Relaxed structures from a DFT study of these cases:
- a 2-atom Ru cluster on hydroxylated monoclinic HfO2(-111), with 2.3 terminal OH and 2.3 bridging OH per nm²
- a single Ru adatom on hydroxylated monoclinic HfO2(-111), with 2.3 terminal OH and 2.3 bridging OH per nm²
- a 3-atom Ru cluster on hydroxylated monoclinic HfO2(-111), with 2.3 terminal OH and 2.3 bridging OH per nm²
- a 4-atom Ru cluster on hydroxylated monoclinic HfO2(-111), with 2.3 terminal OH and 2.3 bridging OH per nm²
- a 5-atom Ru cluster on hydroxylated monoclinic HfO2(-111), with 2.3 terminal OH and 2.3 bridging OH per nm²
- a 6-atom Ru cluster on hydroxylated monoclinic HfO2(-111), with 2.3 terminal OH and 2.3 bridging OH per nm²

They can include metastable forms and reference structures, such as a clean host or a free molecule. Learned potentials proposed many of the starting structures, and made any amorphous part.

A slab (H12Hf36O78Ru6), relaxed in r2SCAN+rVV10 with the first 45 atoms held:
132
Lattice="11.8704 0 0 -4.9449 11.0328 0 0 0 29.8" pbc="T T F"
H 5.752 0.768 2.002
H 0.146 4.445 2.002
H 6.412 8.123 2.002
O 6.536 0.736 2.554
O 0.931 4.414 2.554
O 7.197 8.091 2.554
H 7.313 2.318 2.788
H 1.708 5.995 2.788
H -3.897 9.673 2.788
O 7.826 3.063 3.194
O 2.221 6.74 3.194
O -3.384 10.418 3.194
O 10.59 0.437 3.717
O 4.985 4.115 3.717
O -0.62 7.792 3.717
O 4.18 0.523 3.891
O -1.425 4.201 3.891
O 4.84 7.878 3.891
O 1.743 1.993 4.308
Hf 9.5 2.306 4.263
O 8.008 5.67 4.308
Hf 3.895 5.984 4.263
O 2.403 9.348 4.308
Hf -1.71 9.662 4.263
Hf 6.26 0.164 4.484
O 8.253 0.694 4.527
Hf 3.756 2.563 4.467
Hf 0.655 3.842 4.484
O 2.648 4.372 4.527
Hf -1.849 6.241 4.467
Hf 6.92 7.519 4.484
O -2.957 8.05 4.527
Hf 4.416 9.918 4.467
Hf 0.508 0.409 4.787
Hf 6.773 4.087 4.787
Hf 1.168 7.764 4.787
O 5.818 2.115 5.187
O 0.212 5.793 5.187
O 6.478 9.47 5.187
O -0.556 2.245 5.378
O 5.71 5.923 5.378
O 0.105 9.6 5.378
O 8.502 3.201 5.728
O 2.897 6.879 5.728
O -2.708 10.556 5.728
O 3.708 2.779 6.431
O -1.911 6.468 6.437
O 4.369 10.129 6.431
O 6.62 0.156 6.793
O 1.01 3.841 6.788
O 7.286 7.499 6.803
O 0.201 0.296 6.946
O 6.469 3.975 6.939
O 0.868 7.661 6.951
Hf 5.496 1.977 7.296
Hf -0.139 5.671 7.311
Hf 6.168 9.325 7.292
Hf -0.266 2.287 7.545
Hf 6.003 5.96 7.546
O 4.219 0.418 7.581
O -1.393 4.08 7.561
O 4.888 7.762 7.589
Hf 0.387 9.646 7.58
O 9.633 1.673 7.711
Hf 8.515 3.498 7.747
O 4.022 5.359 7.688
Hf 2.913 7.179 7.734
O -1.572 9.039 7.719
Hf -2.696 10.854 7.75
Hf 8.367 0.111 7.977
Hf 2.756 3.793 7.966
Hf -2.823 7.457 8.045
O 1.764 1.817 8.323
O 2.447 9.149 8.344
O 8.013 5.464 8.357
O 7.238 1.959 8.524
O 1.633 5.641 8.52
O -3.962 9.303 8.509
O 4.539 2.984 8.849
O -1.1 6.591 8.868
O 5.176 10.277 8.853
O -0.262 2.623 9.57
O 5.981 6.243 9.597
O 0.468 10.01 9.598
O 8.828 3.561 9.917
O 3.224 7.218 9.903
O -2.391 10.978 9.903
O 2.422 3.67 10.079
O 3.104 11.029 10.086
O -3.239 7.284 10.169
Hf 1.477 1.704 10.474
Hf 7.727 5.356 10.5
Hf 2.162 9.07 10.473
O 0.183 0.158 10.744
Hf 2.013 5.621 10.714
O 5.598 1.399 10.796
Hf 7.59 1.941 10.784
Hf 4.495 3.204 10.81
O 0.01 5.06 10.834
Hf -3.596 9.355 10.778
Hf 5.159 10.58 10.804
Hf -1.105 6.924 10.936
O 6.286 8.759 10.912
O 6.501 3.765 10.99
O 0.947 7.48 10.973
O -1.489 8.927 10.964
Hf -1.257 3.47 11.065
Hf 5.006 7.17 11.058
Hf -0.643 10.845 11.112
O 9.656 1.583 11.41
O 4.025 5.245 11.4
O 3.254 1.704 11.59
O 3.915 9.018 11.574
O 9.406 5.227 11.757
O 0.404 2.647 12.131
O 6.62 6.309 12.155
O 1.159 10.11 12.175
H 1.681 10.943 12.497
H 0.913 3.293 12.641
O 7.319 1.257 12.716
H 7.176 6.883 12.707
O -3.508 9.741 12.695
O 1.777 5.45 12.812
H 8.121 1.189 13.242
H 2.582 5.37 13.333
Ru 0.381 6.973 13.324
Ru -1.962 6.477 13.469
Ru -0.032 9.174 13.728
Ru -2.345 8.732 13.811
Ru -0.601 6.44 15.4
H -2.616 8.547 15.54
Ru -0.894 8.629 15.811

A slab (H12Hf36O78Ru6, net moment 4 μB), relaxed in r2SCAN+rVV10 with the first 45 atoms held:
132
Lattice="11.8704 0 0 -4.9449 11.0328 0 0 0 29.8" pbc="T T F"
H 5.752 0.768 2.002
H 0.146 4.445 2.002
H 6.412 8.123 2.002
O 6.536 0.736 2.554
O 0.931 4.414 2.554
O 7.197 8.091 2.554
H 7.313 2.318 2.788
H 1.708 5.995 2.788
H -3.897 9.673 2.788
O 7.826 3.063 3.194
O 2.221 6.74 3.194
O -3.384 10.418 3.194
O 10.59 0.437 3.717
O 4.985 4.115 3.717
O -0.62 7.792 3.717
O 4.18 0.523 3.891
O -1.425 4.201 3.891
O 4.84 7.878 3.891
O 1.743 1.993 4.308
Hf 9.5 2.306 4.263
O 8.008 5.67 4.308
Hf 3.895 5.984 4.263
O 2.403 9.348 4.308
Hf -1.71 9.662 4.263
Hf 6.26 0.164 4.484
O 8.253 0.694 4.527
Hf 3.756 2.563 4.467
Hf 0.655 3.842 4.484
O 2.648 4.372 4.527
Hf -1.849 6.241 4.467
Hf 6.92 7.519 4.484
O -2.957 8.05 4.527
Hf 4.416 9.918 4.467
Hf 0.508 0.409 4.787
Hf 6.773 4.087 4.787
Hf 1.168 7.764 4.787
O 5.818 2.115 5.187
O 0.212 5.793 5.187
O 6.478 9.47 5.187
O -0.556 2.245 5.378
O 5.71 5.923 5.378
O 0.105 9.6 5.378
O 8.502 3.201 5.728
O 2.897 6.879 5.728
O -2.708 10.556 5.728
O 3.722 2.795 6.432
O -1.896 6.479 6.433
O 4.359 10.149 6.426
O 6.63 0.164 6.808
O 1.015 3.844 6.792
O 7.279 7.521 6.783
O 0.87 7.66 6.941
O 0.19 0.295 6.957
O 6.468 3.973 6.951
Hf 5.497 1.973 7.293
Hf -0.119 5.67 7.29
Hf 6.156 9.334 7.297
O -1.387 4.099 7.547
Hf 6.003 5.967 7.54
O 4.875 7.747 7.536
O 4.227 0.409 7.555
Hf -0.27 2.287 7.574
Hf 0.387 9.645 7.558
O 9.623 1.677 7.744
Hf 8.518 3.527 7.736
O 4.033 5.344 7.741
Hf 2.918 7.177 7.746
O -1.57 9.045 7.708
Hf -2.703 10.856 7.762
Hf 8.372 0.099 8.011
Hf 2.748 3.781 7.979
Hf -2.86 7.498 8.005
O 1.784 1.81 8.314
O 8.028 5.516 8.321
O 2.414 9.148 8.362
O 1.632 5.642 8.527
O -3.965 9.309 8.527
O 7.232 1.97 8.569
O 5.088 10.165 8.837
O 4.499 2.881 8.873
O -1.069 6.676 8.851
O -0.238 2.632 9.575
O 6.026 6.32 9.573
O 0.423 9.98 9.612
O 8.867 3.655 9.826
O 3.247 7.243 9.925
O -2.304 10.934 9.89
O 2.438 3.673 10.097
O -3.159 7.379 10.121
O 8.027 0.003 10.169
O 0.173 0.125 10.502
Hf 1.432 1.713 10.477
Hf 7.75 5.406 10.495
Hf 2.158 9.062 10.499
Hf 7.613 2.088 10.73
O 6.43 3.84 10.7
Hf 4.481 3.24 10.808
O -0.02 5.162 10.792
Hf 1.993 5.646 10.76
Hf -1.1 6.953 10.806
Hf 5.189 10.579 10.818
O 0.919 7.494 10.94
O 6.31 8.739 10.889
Hf -3.596 9.394 10.898
O 5.66 1.458 11.051
Hf -1.291 3.597 11.089
Hf 5.035 7.133 11.074
Hf -0.603 10.825 11.109
O 9.711 1.592 11.185
O 4.063 5.252 11.407
O -1.491 8.928 11.402
O 3.276 1.691 11.708
O -2.373 5.47 11.74
O 3.884 8.916 11.744
O 0.453 2.866 12.101
O 6.662 6.283 12.146
O 1.1 9.984 12.16
H 0.979 3.66 12.458
H 7.236 6.968 12.576
O 1.714 5.046 12.711
H 1.654 10.574 12.683
O 7.653 2.119 12.93
Ru 8.767 3.885 12.947
O -3.713 8.359 12.851
Ru 2.015 0.616 12.965
Ru 9.766 1.338 13.232
H 2.519 4.969 13.23
H -2.823 8.309 13.222
Ru 4.89 9.962 13.382
H 6.882 2.043 13.501
Ru 7.133 10.018 13.694
Ru 0.028 1.391 13.879

A slab (H12Hf36O78Ru6, net moment 4 μB), relaxed in r2SCAN+rVV10 with the first 45 atoms held:
132
Lattice="11.8704 0 0 -4.9449 11.0328 0 0 0 29.8" pbc="T T F"
H 5.752 0.768 2.002
H 0.146 4.445 2.002
H 6.412 8.123 2.002
O 6.536 0.736 2.554
O 0.931 4.414 2.554
O 7.197 8.091 2.554
H 7.313 2.318 2.788
H 1.708 5.995 2.788
H -3.897 9.673 2.788
O 7.826 3.063 3.194
O 2.221 6.74 3.194
O -3.384 10.418 3.194
O 10.59 0.437 3.717
O 4.985 4.115 3.717
O -0.62 7.792 3.717
O 4.18 0.523 3.891
O -1.425 4.201 3.891
O 4.84 7.878 3.891
O 1.743 1.993 4.308
Hf 9.5 2.306 4.263
O 8.008 5.67 4.308
Hf 3.895 5.984 4.263
O 2.403 9.348 4.308
Hf -1.71 9.662 4.263
Hf 6.26 0.164 4.484
O 8.253 0.694 4.527
Hf 3.756 2.563 4.467
Hf 0.655 3.842 4.484
O 2.648 4.372 4.527
Hf -1.849 6.241 4.467
Hf 6.92 7.519 4.484
O -2.957 8.05 4.527
Hf 4.416 9.918 4.467
Hf 0.508 0.409 4.787
Hf 6.773 4.087 4.787
Hf 1.168 7.764 4.787
O 5.818 2.115 5.187
O 0.212 5.793 5.187
O 6.478 9.47 5.187
O -0.556 2.245 5.378
O 5.71 5.923 5.378
O 0.105 9.6 5.378
O 8.502 3.201 5.728
O 2.897 6.879 5.728
O -2.708 10.556 5.728
O 3.722 2.781 6.426
O -1.908 6.445 6.43
O 4.353 10.14 6.442
O 6.633 0.157 6.817
O 1.002 3.843 6.794
O 7.269 7.513 6.786
O 6.474 3.971 6.95
O 0.867 7.658 6.937
O 0.196 0.294 6.955
Hf 5.503 1.969 7.291
Hf -0.122 5.667 7.305
Hf 6.125 9.35 7.329
Hf 6 5.964 7.548
Hf 0.4 9.641 7.548
O 4.231 0.408 7.588
Hf -0.275 2.283 7.577
O -1.39 4.098 7.602
O 4.878 7.754 7.578
O 9.622 1.688 7.732
O 4.027 5.35 7.683
Hf 2.915 7.18 7.74
O -1.58 9.036 7.654
Hf -2.693 10.832 7.728
Hf 8.52 3.511 7.75
Hf 2.76 3.799 7.955
Hf -2.853 7.48 7.969
Hf 8.402 0.082 8.059
O 1.819 1.796 8.269
O 8.025 5.499 8.337
O 2.415 9.142 8.362
O 1.64 5.646 8.51
O -3.968 9.296 8.523
O 7.24 1.965 8.553
O -1.076 6.711 8.838
O 4.519 2.94 8.851
O 5.146 10.254 8.892
O -0.202 2.576 9.58
O 5.967 6.234 9.59
O 0.378 9.905 9.6
O 8.803 3.64 9.943
O 3.209 7.2 9.898
O -2.342 10.857 9.876
O 2.426 3.671 10.064
O -3.196 7.35 10.086
O 3.047 10.968 10.187
Hf 1.538 1.657 10.364
Hf 7.725 5.399 10.488
Hf 2.138 9.029 10.502
O -0.033 5.09 10.594
O 0.271 0.103 10.698
Hf 7.554 2.008 10.714
Hf 1.939 5.625 10.737
Hf 4.46 3.22 10.801
O 6.424 3.84 10.816
Hf -1.127 6.945 10.819
O 6.235 8.689 10.808
Hf -3.653 9.291 10.768
O 5.618 1.405 10.881
O 0.886 7.455 10.963
Hf 5.234 10.564 11.015
Hf -1.261 3.517 11.11
Hf 4.97 7.092 11.102
Hf -0.604 10.829 11.059
O 9.612 1.613 11.181
O -1.599 8.949 11.431
O 3.271 1.643 11.538
O 3.944 5.234 11.474
O -2.358 5.448 11.672
O 3.768 8.758 11.792
O 0.611 2.522 12.058
O 6.65 6.298 12.145
O 1.034 9.987 12.144
H 1.045 3.268 12.526
H 7.169 6.994 12.601
H 1.574 10.521 12.745
O 7.547 2.349 12.751
O 1.401 5.098 12.779
O -3.841 8.673 12.82
Ru -0.735 4.938 13.2
Ru 9.33 1.312 13.253
H 7.242 3.056 13.322
H -2.992 8.566 13.268
Ru 4.325 10.039 13.406
H 2.039 5.23 13.488
Ru -0.208 1.238 13.584
Ru 6.626 10.026 13.665
Ru -1.344 3.16 14.425

A slab (H12Hf36O78Ru6, net moment 2 μB), relaxed in r2SCAN+rVV10 with the first 45 atoms held:
132
Lattice="11.8704 0 0 -4.9449 11.0328 0 0 0 29.8" pbc="T T F"
H 5.752 0.768 2.002
H 0.146 4.445 2.002
H 6.412 8.123 2.002
O 6.536 0.736 2.554
O 0.931 4.414 2.554
O 7.197 8.091 2.554
H 7.313 2.318 2.788
H 1.708 5.995 2.788
H -3.897 9.673 2.788
O 7.826 3.063 3.194
O 2.221 6.74 3.194
O -3.384 10.418 3.194
O 10.59 0.437 3.717
O 4.985 4.115 3.717
O -0.62 7.792 3.717
O 4.18 0.523 3.891
O -1.425 4.201 3.891
O 4.84 7.878 3.891
O 1.743 1.993 4.308
Hf 9.5 2.306 4.263
O 8.008 5.67 4.308
Hf 3.895 5.984 4.263
O 2.403 9.348 4.308
Hf -1.71 9.662 4.263
Hf 6.26 0.164 4.484
O 8.253 0.694 4.527
Hf 3.756 2.563 4.467
Hf 0.655 3.842 4.484
O 2.648 4.372 4.527
Hf -1.849 6.241 4.467
Hf 6.92 7.519 4.484
O -2.957 8.05 4.527
Hf 4.416 9.918 4.467
Hf 0.508 0.409 4.787
Hf 6.773 4.087 4.787
Hf 1.168 7.764 4.787
O 5.818 2.115 5.187
O 0.212 5.793 5.187
O 6.478 9.47 5.187
O -0.556 2.245 5.378
O 5.71 5.923 5.378
O 0.105 9.6 5.378
O 8.502 3.201 5.728
O 2.897 6.879 5.728
O -2.708 10.556 5.728
O 3.723 2.783 6.426
O -1.907 6.448 6.43
O 4.355 10.143 6.444
O 6.635 0.157 6.819
O 1.005 3.844 6.793
O 7.268 7.516 6.787
O 6.473 3.971 6.95
O 0.866 7.657 6.937
O 0.196 0.293 6.955
Hf 5.505 1.969 7.291
Hf -0.121 5.667 7.306
Hf 6.122 9.353 7.335
Hf 5.998 5.966 7.546
Hf 0.401 9.642 7.546
O 4.231 0.408 7.582
Hf -0.274 2.283 7.571
O -1.39 4.098 7.595
O 4.875 7.755 7.579
O 9.623 1.689 7.731
Hf 8.52 3.512 7.748
O 4.027 5.35 7.689
Hf 2.913 7.179 7.742
O -1.579 9.035 7.658
Hf -2.69 10.834 7.726
Hf 2.76 3.796 7.957
Hf -2.852 7.478 7.968
Hf 8.407 0.082 8.064
O 1.821 1.794 8.267
O 8.023 5.501 8.332
O 2.414 9.14 8.362
O 1.638 5.645 8.515
O -3.969 9.296 8.524
O 7.242 1.964 8.554
O -1.078 6.7 8.843
O 4.52 2.934 8.853
O 5.148 10.259 8.907
O -0.191 2.587 9.568
O 5.969 6.241 9.589
O 0.378 9.915 9.596
O 8.802 3.645 9.929
O 3.209 7.201 9.903
O -2.345 10.859 9.871
O 2.428 3.671 10.066
O -3.198 7.348 10.087
O 3.035 10.969 10.191
Hf 1.534 1.655 10.366
Hf 7.726 5.399 10.484
Hf 2.133 9.03 10.5
O -0.034 5.091 10.621
O 0.269 0.103 10.722
Hf 7.569 2.005 10.706
Hf 1.943 5.623 10.743
Hf -3.654 9.295 10.75
Hf 4.465 3.22 10.803
O 6.43 3.839 10.813
Hf -1.13 6.943 10.826
O 6.236 8.695 10.818
O 5.624 1.406 10.896
O 0.885 7.457 10.962
O 9.625 1.613 11.147
Hf -1.27 3.5 11.093
Hf 4.974 7.104 11.097
Hf 5.21 10.584 11.052
Hf -0.605 10.831 11.059
O -1.604 8.95 11.429
O 3.268 1.641 11.536
O 3.951 5.236 11.473
O -2.366 5.437 11.67
O 3.774 8.784 11.777
O 0.59 2.514 12.053
O 6.65 6.297 12.147
O 1.025 9.98 12.146
H 1.024 3.259 12.522
H 7.165 6.984 12.613
H 1.571 10.527 12.732
O 7.546 2.365 12.752
O 1.409 5.095 12.781
O -3.857 8.761 12.823
Ru -0.735 4.926 13.184
H 7.224 3.108 13.268
H -3.011 8.681 13.28
Ru 9.235 1.318 13.42
H 2.046 5.217 13.492
Ru 4.239 10.022 13.468
Ru -0.278 1.237 13.575
Ru 6.543 10.045 13.65
Ru -1.32 3.198 14.481

A slab (H12Hf36O78Ru6), relaxed in PBEsol with the first 45 atoms held:
132
Lattice="11.8704 0 0 -4.9449 11.0328 0 0 0 29.8" pbc="T T F"
H 5.752 0.768 2.002
H 0.146 4.445 2.002
H 6.412 8.123 2.002
O 6.536 0.736 2.554
O 0.931 4.414 2.554
O 7.197 8.091 2.554
H 7.313 2.318 2.788
H 1.708 5.995 2.788
H -3.897 9.673 2.788
O 7.826 3.063 3.194
O 2.221 6.74 3.194
O -3.384 10.418 3.194
O 10.59 0.437 3.717
O 4.985 4.115 3.717
O -0.62 7.792 3.717
O 4.18 0.523 3.891
O -1.425 4.201 3.891
O 4.84 7.878 3.891
O 1.743 1.993 4.308
Hf 9.5 2.306 4.263
O 8.008 5.67 4.308
Hf 3.895 5.984 4.263
O 2.403 9.348 4.308
Hf -1.71 9.662 4.263
Hf 6.26 0.164 4.484
O 8.253 0.694 4.527
Hf 3.756 2.563 4.467
Hf 0.655 3.842 4.484
O 2.648 4.372 4.527
Hf -1.849 6.241 4.467
Hf 6.92 7.519 4.484
O -2.957 8.05 4.527
Hf 4.416 9.918 4.467
Hf 0.508 0.409 4.787
Hf 6.773 4.087 4.787
Hf 1.168 7.764 4.787
O 5.818 2.115 5.187
O 0.212 5.793 5.187
O 6.478 9.47 5.187
O -0.556 2.245 5.378
O 5.71 5.923 5.378
O 0.105 9.6 5.378
O 8.502 3.201 5.728
O 2.897 6.879 5.728
O -2.708 10.556 5.728
O 3.723 2.795 6.433
O -1.889 6.486 6.436
O 4.355 10.156 6.424
O 6.631 0.166 6.812
O 1.015 3.862 6.798
O 7.274 7.519 6.784
O 6.465 3.97 6.949
O 0.875 7.654 6.943
O 0.192 0.295 6.952
Hf 5.502 1.964 7.29
Hf -0.131 5.665 7.286
Hf 6.148 9.334 7.287
O 4.226 0.405 7.549
O -1.397 4.099 7.526
Hf 5.999 5.966 7.537
O 4.869 7.743 7.525
Hf -0.268 2.291 7.575
Hf 0.389 9.645 7.557
Hf 8.506 3.515 7.741
O 4.017 5.347 7.744
Hf 2.919 7.186 7.738
O -1.564 9.04 7.715
O 9.627 1.679 7.755
Hf -2.712 10.86 7.763
Hf 8.367 0.11 8.034
Hf 2.748 3.766 7.982
Hf -2.856 7.496 8.007
O 1.783 1.816 8.311
O 8.018 5.52 8.313
O 2.406 9.15 8.366
O -3.955 9.294 8.508
O 7.229 1.971 8.581
O 1.628 5.646 8.564
O 5.063 10.15 8.818
O 4.489 2.874 8.867
O -1.068 6.651 8.874
O -0.221 2.702 9.556
O 5.99 6.277 9.572
O 0.42 9.961 9.615
O 8.855 3.666 9.817
O 3.249 7.267 9.927
O -2.28 10.928 9.87
O 2.436 3.667 10.11
O -3.158 7.368 10.125
O 3.083 11.028 10.189
O 0.196 0.125 10.304
Hf 1.41 1.715 10.502
Hf 7.738 5.402 10.47
Hf 2.167 9.088 10.506
O 6.394 3.853 10.699
Hf 1.995 5.677 10.683
Hf 7.597 2.117 10.788
Hf 4.467 3.215 10.8
Hf -1.115 6.954 10.833
O 6.294 8.698 10.772
Hf -3.602 9.412 10.838
Hf 5.256 10.558 10.797
O 0.003 5.187 10.887
O 5.634 1.456 11.019
O 0.926 7.498 10.971
O 9.747 1.578 11.111
Hf -1.288 3.607 11.085
Hf 5.039 7.129 11.085
Hf -0.612 10.824 11.096
O 3.992 5.258 11.446
O -1.517 8.932 11.436
O 3.271 1.654 11.736
O -2.386 5.447 11.764
O 3.891 8.899 11.807
O 0.413 2.825 12.087
O 6.667 6.292 12.134
O 1.093 10.004 12.164
H 7.23 7.032 12.544
H 1.661 10.648 12.629
H 1.185 4.054 12.656
Ru 8.678 3.808 12.849
O 1.728 4.928 12.768
O 8.02 8.41 12.822
Ru 1.986 0.559 12.989
O 7.475 2.123 12.998
Ru 9.629 1.549 13.112
H 2.611 4.704 13.117
H -3.007 8.384 13.312
Ru 4.693 10.136 13.308
Ru 6.953 10.142 13.293
Ru -0.07 1.507 13.488
H 6.789 2.038 13.682

A slab (H12Hf36O78Ru6, net moment 4 μB), relaxed in rev-vdW-DF2 with the first 45 atoms held:
132
Lattice="11.8704 0 0 -4.9449 11.0328 0 0 0 29.8" pbc="T T F"
H 5.752 0.768 2.002
H 0.146 4.445 2.002
H 6.412 8.123 2.002
O 6.536 0.736 2.554
O 0.931 4.414 2.554
O 7.197 8.091 2.554
H 7.313 2.318 2.788
H 1.708 5.995 2.788
H -3.897 9.673 2.788
O 7.826 3.063 3.194
O 2.221 6.74 3.194
O -3.384 10.418 3.194
O 10.59 0.437 3.717
O 4.985 4.115 3.717
O -0.62 7.792 3.717
O 4.18 0.523 3.891
O -1.425 4.201 3.891
O 4.84 7.878 3.891
O 1.743 1.993 4.308
Hf 9.5 2.306 4.263
O 8.008 5.67 4.308
Hf 3.895 5.984 4.263
O 2.403 9.348 4.308
Hf -1.71 9.662 4.263
Hf 6.26 0.164 4.484
O 8.253 0.694 4.527
Hf 3.756 2.563 4.467
Hf 0.655 3.842 4.484
O 2.648 4.372 4.527
Hf -1.849 6.241 4.467
Hf 6.92 7.519 4.484
O -2.957 8.05 4.527
Hf 4.416 9.918 4.467
Hf 0.508 0.409 4.787
Hf 6.773 4.087 4.787
Hf 1.168 7.764 4.787
O 5.818 2.115 5.187
O 0.212 5.793 5.187
O 6.478 9.47 5.187
O -0.556 2.245 5.378
O 5.71 5.923 5.378
O 0.105 9.6 5.378
O 8.502 3.201 5.728
O 2.897 6.879 5.728
O -2.708 10.556 5.728
O 3.719 2.796 6.447
O -1.9 6.482 6.448
O 4.355 10.151 6.443
O 6.636 0.165 6.827
O 1.019 3.846 6.808
O 7.283 7.522 6.797
O 0.19 0.29 6.973
O 6.467 3.969 6.969
O 0.871 7.657 6.957
Hf 5.497 1.972 7.313
Hf -0.121 5.67 7.306
Hf 6.154 9.334 7.312
O 4.223 0.405 7.575
Hf -0.268 2.287 7.595
O -1.392 4.098 7.564
Hf 6.005 5.968 7.564
O 4.87 7.745 7.553
Hf 0.391 9.644 7.581
O -1.57 9.038 7.727
O 9.623 1.671 7.761
Hf 8.511 3.517 7.759
O 4.034 5.34 7.762
Hf 2.912 7.17 7.764
Hf -2.708 10.846 7.78
Hf 2.748 3.776 8.013
Hf -2.861 7.49 8.04
Hf 8.371 0.095 8.051
O 1.785 1.802 8.343
O 8.025 5.514 8.352
O 2.411 9.143 8.397
O 7.228 1.963 8.614
O 1.627 5.637 8.565
O -3.971 9.3 8.567
O 4.495 2.867 8.912
O -1.068 6.669 8.892
O 5.092 10.154 8.878
O -0.242 2.624 9.604
O 6.019 6.32 9.612
O 0.416 9.971 9.65
O 8.873 3.655 9.859
O -2.304 10.925 9.928
O 3.251 7.242 9.968
O 2.436 3.665 10.146
O -3.159 7.365 10.18
O 3.082 11.024 10.228
Hf 1.426 1.707 10.516
Hf 7.747 5.392 10.541
Hf 2.156 9.056 10.547
O 0.168 0.113 10.571
O 6.414 3.838 10.735
Hf 7.614 2.099 10.802
O -0.021 5.159 10.84
Hf 1.994 5.646 10.818
Hf 4.467 3.218 10.863
Hf -1.108 6.937 10.864
Hf 5.181 10.552 10.876
O 0.909 7.494 10.993
O 6.31 8.726 10.958
Hf -3.596 9.387 10.96
O 5.647 1.449 11.103
Hf -1.286 3.583 11.149
Hf 5.036 7.111 11.142
O 9.737 1.576 11.215
Hf -0.604 10.814 11.163
O 4.058 5.235 11.477
O -1.499 8.919 11.486
O 3.25 1.653 11.794
O -2.384 5.433 11.829
O 3.877 8.888 11.833
O 0.478 2.874 12.148
O 6.666 6.261 12.211
O 1.098 9.975 12.228
H 0.997 3.676 12.524
H 7.243 6.958 12.651
H 1.656 10.584 12.745
O 1.706 5.081 12.787
O -3.747 8.359 12.94
Ru 1.945 0.553 13.014
O 7.615 2.073 13.001
Ru 8.772 3.809 13.002
Ru 9.754 1.34 13.256
H 2.516 5.009 13.318
H -2.849 8.309 13.319
Ru 4.816 9.954 13.465
H 6.86 2.013 13.613
Ru 7.03 9.965 13.847
Ru 0.004 1.32 13.965

A slab (H12Hf36O78Ru6, net moment 2 μB), relaxed in PBEsol with the first 45 atoms held:
132
Lattice="11.8704 0 0 -4.9449 11.0328 0 0 0 29.8" pbc="T T F"
H 5.752 0.768 2.002
H 0.146 4.445 2.002
H 6.412 8.123 2.002
O 6.536 0.736 2.554
O 0.931 4.414 2.554
O 7.197 8.091 2.554
H 7.313 2.318 2.788
H 1.708 5.995 2.788
H -3.897 9.673 2.788
O 7.826 3.063 3.194
O 2.221 6.74 3.194
O -3.384 10.418 3.194
O 10.59 0.437 3.717
O 4.985 4.115 3.717
O -0.62 7.792 3.717
O 4.18 0.523 3.891
O -1.425 4.201 3.891
O 4.84 7.878 3.891
O 1.743 1.993 4.308
Hf 9.5 2.306 4.263
O 8.008 5.67 4.308
Hf 3.895 5.984 4.263
O 2.403 9.348 4.308
Hf -1.71 9.662 4.263
Hf 6.26 0.164 4.484
O 8.253 0.694 4.527
Hf 3.756 2.563 4.467
Hf 0.655 3.842 4.484
O 2.648 4.372 4.527
Hf -1.849 6.241 4.467
Hf 6.92 7.519 4.484
O -2.957 8.05 4.527
Hf 4.416 9.918 4.467
Hf 0.508 0.409 4.787
Hf 6.773 4.087 4.787
Hf 1.168 7.764 4.787
O 5.818 2.115 5.187
O 0.212 5.793 5.187
O 6.478 9.47 5.187
O -0.556 2.245 5.378
O 5.71 5.923 5.378
O 0.105 9.6 5.378
O 8.502 3.201 5.728
O 2.897 6.879 5.728
O -2.708 10.556 5.728
O 3.716 2.805 6.429
O -1.907 6.479 6.431
O 4.382 10.137 6.432
O 6.624 0.171 6.786
O 1.007 3.847 6.79
O 7.291 7.519 6.812
O 0.209 0.293 6.949
O 6.471 3.978 6.938
O 0.863 7.66 6.951
Hf 5.486 1.985 7.28
Hf -0.139 5.67 7.317
Hf 6.167 9.319 7.283
O 4.207 0.425 7.517
Hf -0.265 2.293 7.543
O -1.399 4.072 7.529
Hf 6 5.976 7.548
O 4.879 7.768 7.562
Hf 0.393 9.652 7.563
O 9.629 1.666 7.714
Hf 8.519 3.503 7.74
O 4.035 5.371 7.715
Hf -2.692 10.873 7.744
Hf 2.898 7.183 7.761
O -1.573 9.047 7.751
Hf 8.366 0.102 7.972
Hf 2.752 3.818 7.976
Hf -2.808 7.448 8.047
O 1.768 1.836 8.311
O 2.436 9.168 8.332
O 8.001 5.467 8.353
O 7.228 1.957 8.535
O 1.638 5.631 8.518
O -3.97 9.315 8.561
O 4.539 2.973 8.853
O -1.161 6.525 8.867
O 5.191 10.25 8.864
O 0.464 10.141 9.547
O -0.266 2.616 9.567
O 5.998 6.319 9.601
O 8.846 3.533 9.877
O 3.261 7.219 9.921
O -2.375 11.002 9.878
O 8.062 0.02 10.07
O 2.439 3.714 10.077
O -3.214 7.313 10.17
Hf 1.493 1.731 10.457
Hf 7.751 5.371 10.486
O 0.863 7.499 10.5
Hf 2.12 9.088 10.482
Hf 7.613 1.975 10.684
Hf -3.587 9.38 10.703
O 0.206 0.16 10.79
Hf 4.493 3.258 10.806
O 0.013 5.052 10.831
Hf 1.964 5.667 10.762
Hf 5.16 10.582 10.802
O 5.639 1.472 10.875
O 6.519 3.793 10.944
Hf -1.075 6.924 10.966
O -1.508 9 11.023
Hf -1.238 3.448 11.108
Hf 5.013 7.172 11.092
O 6.35 8.81 11.111
Hf -0.583 10.903 11.084
O 9.617 1.575 11.459
O 4.045 5.293 11.456
O 3.934 9.044 11.54
O 3.28 1.739 11.558
O 9.423 5.121 11.697
O 0.434 2.609 12.107
O 6.664 6.277 12.136
O 1.111 10.065 12.084
H 0.991 3.317 12.548
H 6.833 0.277 12.636
H 7.242 6.784 12.747
O -3.119 10.006 12.697
O 7.349 1.167 12.75
O 1.829 4.771 12.773
H 8.221 0.977 13.143
H 2.732 4.784 13.147
Ru -1.798 8.486 13.197
H -3.701 10.432 13.347
Ru -1.747 6.071 13.444
Ru 0.486 8.576 13.367
Ru 0.522 6.151 13.578
Ru -1.923 7.471 15.313
Ru 0.354 7.58 15.413
